Calculated properties

Calculations on LuHf (space group P-6m2) with PBE yield a calculated VBM–CBM gap of 0.00 eV. Calculations on a sheet of SnZrS4 with HSE06 yield a calculated VBM–CBM gap of 1.10 eV.